According to PBEsol (partly with r2SCAN force constants) + T-matrix and Boltzmann transport, Co at the B position in cubic AsB (F-43m, #216) (charge state -1, 3 unpaired electrons, free-carrier scattering neglected, defect concentration 1 × 10²⁰ cm⁻³) (remark: the same calculation in r2SCAN missed its lab check on dopants that give free carriers; leaves out scattering by the defect's spin or reorientation; from a small supercell, whose images affect the defect strongly) has a mean inverse phonon lifetime at 1.5 THz from the defect mass difference alone of 0.11 ns⁻¹, a mean inverse phonon lifetime at 2 THz from the defect mass difference alone of 0.42 ns⁻¹, a mean inverse phonon lifetime at 3 THz from the defect mass difference alone of 3.6 ns⁻¹, a mean inverse phonon lifetime at 4 THz from the defect mass difference alone of 25 ns⁻¹, a mean inverse phonon lifetime at 6 THz from the defect mass difference alone of 14 ns⁻¹ and a mean inverse phonon lifetime at 8 THz from the defect mass difference alone of 6.4 ns⁻¹.

At the r2SCAN + T-matrix and Boltzmann transport level, Fe at the Al position in AlN (neutral defect with 5 unpaired electrons, concentration 1 × 10²⁰ cm⁻³) (remark: this method missed its lab check; leaves out scattering by the defect's spin or reorientation) shows a mean inverse phonon lifetime at 2 THz from the defect mass difference alone of 0.14 ns⁻¹, a mean inverse phonon lifetime at 3 THz from the defect mass difference alone of 0.87 ns⁻¹, a mean inverse phonon lifetime at 4 THz from the defect mass difference alone of 3.7 ns⁻¹, a mean inverse phonon lifetime at 6 THz from the defect mass difference alone of 53 ns⁻¹, a mean inverse phonon lifetime at 8 THz from the defect mass difference alone of 53 ns⁻¹ and a mean inverse phonon lifetime at 12 THz from the defect mass difference alone of 41 ns⁻¹.

According to HSE06 (partly with r2SCAN force constants) + T-matrix and Boltzmann transport, H on Sb's site in AlSb (F-43m) (charge -2, H relaxed off the site, like an interstitial beside a vacancy, no free-carrier scattering, 1e20 defects/cm³) (remark: the same calculation in r2SCAN missed its lab check on dopants that give free carriers; from a small supercell, whose images affect the defect strongly; rough, as an atom is too loosely held to be harmonic) has a mean inverse phonon lifetime at 0.5 THz from the defect mass difference alone of 0.057 ns⁻¹, a mean inverse phonon lifetime at 1 THz from the defect mass difference alone of 0.88 ns⁻¹, a mean inverse phonon lifetime at 1.5 THz from the defect mass difference alone of 4.7 ns⁻¹, a mean inverse phonon lifetime at 2 THz from the defect mass difference alone of 17 ns⁻¹ and a mean inverse phonon lifetime at 3 THz from the defect mass difference alone of 73 ns⁻¹.

At the r2SCAN + T-matrix and Boltzmann transport level, C at the O position in OZn (neutral defect with 2 unpaired electrons, concentration 1 × 10²⁰ cm⁻³) (remark: this method missed its lab check; leaves out scattering by the defect's spin or reorientation; the change in the bonds probably reaches beyond the atoms calculated) shows a mean inverse phonon lifetime at 1.5 THz from the defect mass difference alone of 0.0029 ns⁻¹, a mean inverse phonon lifetime at 2 THz from the defect mass difference alone of 0.0089 ns⁻¹, a mean inverse phonon lifetime at 3 THz from the defect mass difference alone of 0.072 ns⁻¹ and a mean inverse phonon lifetime at 4 THz from the defect mass difference alone of 0.066 ns⁻¹.